Calculated properties

Q: What does B2GP-PLYP-D3(BJ)//ωB97X-D3(BJ) give for the gas-phase dissociative electron attachment e⁻ + SiH3(OtBu) → SiH3 + OtBu⁻ (remark: not checked against measurements)?
A: The minimum energy thermochemically required for the reaction at 0 K is 2.94 eV.

Q: What does B2GP-PLYP-D3(BJ)//ωB97X-D3(BJ) give for the gas-phase dissociative electron attachment e⁻ + InMe2(NH2) → InMe2⁻ + NH2 (remark: not checked against measurements)?
A: The minimum energy thermochemically required for the reaction at 0 K is 2.01 eV.

Task: estimate the CCSD(T)//ωB97X-D3(BJ) result for the electron-induced dipolar dissociation of gaseous SnF2Cl2 into Cl⁻ and SnF2Cl⁺ (remark: not checked against measurements).
Answer: minimum energy thermochemically required for the reaction at 0 K 9.59 eV

Q: What does ωB97M-V//ωB97X-D3(BJ) give for the gas-phase dissociative ionization e⁻ + GeCl3(OtBu) → GeCl2(OtBu)⁺ + Cl + 2 e⁻ (remark: not checked against measurements)?
A: The minimum energy thermochemically required for the reaction at 0 K is 11.57 eV.

Q: What does PBE0-D3(BJ)//ωB97X-D3(BJ) give for the gas-phase dissociative electron attachment e⁻ + Ta(NEt2) → Ta⁻ + NEt2 (remark: not checked against measurements; an atom's spin-orbit lowering may be too small)?
A: The minimum energy thermochemically required for the reaction at 0 K is 3.38 eV.

Q: What does B2GP-PLYP-D3(BJ)//ωB97X-D3(BJ) give for the gas-phase dissociative ionization e⁻ + ZrCl4(CO) → ZrCl3(CO)⁺ + Cl + 2 e⁻ (remark: not checked against measurements)?
A: The minimum energy thermochemically required for the reaction at 0 K is 11.72 eV.

Q: What does B2GP-PLYP-D3(BJ)//ωB97X-D3(BJ) give for GeBrI⁺ formation from gas-phase GeBr2I (e⁻ + GeBr2I → GeBrI⁺ + Br + 2e⁻) (remark: not checked against measurements)?
A: The minimum energy thermochemically required for the reaction at 0 K is 10.78 eV.

Task: estimate the PBE0-D3(BJ)//ωB97X-D3(BJ) result for the gas-phase DEA channel Hf(CF3)Cl3 + e⁻ → HfCl3⁻ + CF3 (remark: not checked against measurements).
Answer: minimum energy thermochemically required for the reaction at 0 K 1.81 eV

Q: What does r2SCAN-D4//ωB97X-D3(BJ) give for the gas-phase dissociative electron attachment e⁻ + RuO2Br → RuOBr⁻ + O (remark: not checked against measurements)?
A: The minimum energy thermochemically required for the reaction at 0 K is 2.96 eV.

Q: What does ωB97M-V//ωB97X-D3(BJ) give for the gas-phase dissociative electron attachment e⁻ + MgMe(OH) → Mg(OH) + CH3⁻ (remark: not checked against measurements)?
A: The minimum energy thermochemically required for the reaction at 0 K is 2.79 eV.

Task: estimate the r2SCAN-D4//ωB97X-D3(BJ) result for the gas-phase ion-pair formation e⁻ + MoF2Cl4 → MoF2Cl3⁺ + Cl⁻ + e⁻ (remark: not checked against measurements).
Answer: minimum energy thermochemically required for the reaction at 0 K 7.37 eV

Task: estimate the r2SCAN-D4//ωB97X-D3(BJ) result for the gas-phase dissociative ionization e⁻ + Zr(NH2)2(NMe2)2 → Zr(NH2)2(NMe2) + NMe2⁺ + 2 e⁻ (remark: not checked against measurements; a ground state's spin is unsure; the ion is taken intact, though it has a lower isomer).
Answer: minimum energy thermochemically required for the reaction at 0 K 12.07 eV

Task: estimate the r2SCAN-D4//ωB97X-D3(BJ) result for the gas-phase ion-pair formation e⁻ + GeMe2F2 → GeMeF2⁻ + CH3⁺ + e⁻ (remark: not checked against measurements).
Answer: minimum energy thermochemically required for the reaction at 0 K 11.02 eV

Q: What does r2SCAN-D4//ωB97X-D3(BJ) give for the reaction VOF(g) + e⁻ → VO(g) + F⁻(g) (remark: not checked against measurements)?
A: The minimum energy thermochemically required for the reaction at 0 K is 2.26 eV.

Q: What does r2SCAN-D4//ωB97X-D3(BJ) give for the gas-phase dissociative ionization e⁻ + Ni(CO)2(py) → Ni(CO)2⁺ + pyridine + 2 e⁻ (py: pyridine) (remark: not checked against measurements; the double hybrid and the other functionals disagree)?
A: The minimum energy thermochemically required for the reaction at 0 K is 9.62 eV.

Q: What does CCSD(T)//ωB97X-D3(BJ) give for the gas-phase ion-pair formation e⁻ + GaH2(NMe3) → GaH2⁻ + NMe3⁺ + e⁻ (remark: not checked against measurements)?
A: The minimum energy thermochemically required for the reaction at 0 K is 7.64 eV.

Task: estimate the CCSD(T)//ωB97X-D3(BJ) result for the gas-phase dissociative electron attachment e⁻ + RuF(OH) → RuF⁻ + OH (remark: not checked against measurements).
Answer: minimum energy thermochemically required for the reaction at 0 K 2.70 eV

Task: estimate the CCSD(T)//ωB97X-D3(BJ) result for the reaction MoCl2(NH2)(g) + e⁻ → MoCl(NH2)(g) + Cl⁻(g) (remark: not checked against measurements).
Answer: minimum energy thermochemically required for the reaction at 0 K 0.64 eV

Task: estimate the PBE0-D3(BJ)//ωB97X-D3(BJ) result for the gas-phase dissociative electron attachment e⁻ + MoO2(OEt) → MoO2⁻ + OEt (remark: not checked against measurements; a structure keeps a stray imaginary mode).
Answer: minimum energy thermochemically required for the reaction at 0 K 2.25 eV

Q: What does r2SCAN-D4//ωB97X-D3(BJ) give for AlBr⁺ formation from gas-phase AlClBr (e⁻ + AlClBr → AlBr⁺ + Cl + 2e⁻) (remark: not checked against measurements)?
A: The minimum energy thermochemically required for the reaction at 0 K is 12.15 eV.

Task: estimate the r2SCAN-D4//ωB97X-D3(BJ) result for the gas-phase dissociative ionization e⁻ + Al(OEt)3 → Al(OEt)2⁺ (rearranged) + OEt + 2 e⁻ (remark: not checked against measurements; a structure keeps a stray imaginary mode).
Answer: minimum energy thermochemically required for the reaction at 0 K 11.28 eV

Task: estimate the B2GP-PLYP-D3(BJ)//ωB97X-D3(BJ) result for the gas-phase dissociative ionization e⁻ + PCl2(NEt2) → PCl(NEt2) + Cl⁺ + 2 e⁻ (remark: not checked against measurements).
Answer: minimum energy thermochemically required for the reaction at 0 K 16.32 eV

Task: estimate the B2GP-PLYP-D3(BJ)//ωB97X-D3(BJ) result for free-electron attachment to gas-phase W(N2) producing the atomic tungsten anion and neutral N2 (remark: not checked against measurements; includes a large, rough spin-orbit shift; a ground state's spin is unsure).
Answer: minimum energy thermochemically required for the reaction at 0 K -0.28 eV

Q: What does CCSD(T)//ωB97X-D3(BJ) give for the MgCl + I⁺ + 2e⁻ channel in the electron ionization of gas-phase MgClI (remark: not checked against measurements)?
A: The minimum energy thermochemically required for the reaction at 0 K is 13.62 eV.